First-principles data

[phonons at Γ and the response to a field (r2SCAN)] Co3Sn3Ge3IrTe6 (R-3, rhombohedral), temperature: 300, bands: hse06, carriers: electrons, doping: 19: static dielectric constant used in AMSET = 29.1, effective POP energy = 24 meV